Calculated properties

Calculations on Ga<sub>3</sub>InN<sub>2</sub>Sb<sub>2</sub>(010) surface [Cm, #8] (film 7.6 angstroms in thickness) with rev-vdW-DF2 yield an ionization potential of 4.89 eV.